- tetragonal Cs2AgAuCl2Br4 in #139, (100) surface, film thickness 3.8 Å: hybrid DFT (HSE06) mean nearest-neighbour (NN) spacing 2.662 Å, distance between the top and bottom atomic planes of the slab 3.463 Å, shortest interatomic distance 2.321 Å
- orthorhombic SrMgPtGa2 in #44, (100) surface, film thickness 8.7 Å: DFT (r2SCAN) mean nearest-neighbour (NN) spacing 2.668 Å, distance between the top and bottom atomic planes of the slab 6.837 Å, shortest interatomic distance 2.442 Å
- BaMgAu2Zn, (100) film, about 9 Å thick, with Cd for the outermost Au: DFT (PBEsol) mean nearest-neighbour (NN) spacing 2.801 Å, vertical distance between the top and bottom atoms 7.002 Å, minimum distance d_min from a substitution site to any atom in the rest of the slab 2.682 Å
- hexagonal CaVGe3 in #194, (11-20) surface, film thickness 12.3 Å: DFT (r2SCAN) mean nearest-neighbour (NN) spacing 2.598 Å, distance between the top and bottom atomic planes of the slab 11.91 Å, shortest interatomic distance 2.435 Å
- delafossite CuGaO2 in R-3m, (10-10) surface, 4.3 Å film: DFT (r2SCAN) mean nearest-neighbour (NN) spacing 1.831 Å, distance between the top and bottom atomic planes of the slab 3.506 Å, shortest interatomic distance 1.710 Å
- Pb2SSe in P4/nmm, (100) surface, 13.0 Å film: hybrid DFT (HSE06) mean nearest-neighbour (NN) spacing 2.811 Å, distance between the top and bottom atomic planes of the slab 11.00 Å, shortest interatomic distance 2.730 Å
- face-centered cubic iridium, (311) surface, film thickness 3.5 Å: DFT (r2SCAN) mean nearest-neighbour (NN) spacing 2.543 Å, distance between the top and bottom atomic planes of the slab 2.031 Å, shortest interatomic distance 2.531 Å
- triclinic Ba2Se3 in #2, (001) surface, film thickness 19.5 Å: DFT (r2SCAN) mean nearest-neighbour (NN) spacing 2.930 Å, distance between the top and bottom atomic planes of the slab 17.41 Å, shortest interatomic distance 2.464 Å
- monoclinic CaBiO2Cl in #11, (110) surface, film thickness 10.2 Å: hybrid DFT (HSE06) mean nearest-neighbour (NN) spacing 2.276 Å, distance between the top and bottom atomic planes of the slab 8.787 Å, shortest interatomic distance 2.038 Å
- Fe3Ir8 in C2/m, (100) surface, 12.2 Å film: DFT (PBEsol) mean nearest-neighbour (NN) spacing 2.582 Å, distance between the top and bottom atomic planes of the slab 11.48 Å, shortest interatomic distance 2.517 Å
- monoclinic ScGaO3 in #15, (001) surface, film thickness 10.6 Å: hybrid DFT (HSE06) mean nearest-neighbour (NN) spacing 1.847 Å, distance between the top and bottom atomic planes of the slab 9.231 Å, shortest interatomic distance 1.755 Å
- Fr2Ni3Te4 in Fmmm, (110) surface, 11.4 Å film: DFT (r2SCAN) mean nearest-neighbour (NN) spacing 2.768 Å, distance between the top and bottom atomic planes of the slab 10.09 Å, shortest interatomic distance 2.315 Å